First-principles data

According to rev-vdW-DF2, Sn2GeSe6 (P-31m) (+1.2% biaxial strain in the (0001) plane) has an energy relative to the unstrained cell of 2.462 meV/atom and a mean in-plane stress, positive in tension of 1.317 GPa.
At the GGA-PBE level, a sheet of Hf2Sn2TeS3Se4 (+1% biaxial strain in its plane) shows an energy relative to the unstrained cell of 1.297 meV/atom and a mean in-plane stress, positive in tension of 0.538 N/m.
At the PET-OMat-S (machine-learned potential) level, LaSc2RuO6 (R3) (+6.75% shear strain between [0001] and [1-100]) shows an energy relative to the unstrained cell of 8.742 meV/atom and a shear stress of 3.225 GPa.
At the rigid-ion Morse (force field) level, tetragonal rutile SnO2 (-1% equibiaxial strain in (001)) shows an energy relative to the unstrained cell of 3.105 meV/atom and a mean in-plane stress, positive in tension of -4.215 GPa.